Calculated properties

Compound	Symmetry	Theory	Lowest optical phonon at the zone centre (negative if imaginary) [cm⁻¹]
Rb2ZnPtCl6	No. 164	SevenNet-l3i5 (machine-learned potential)	24.58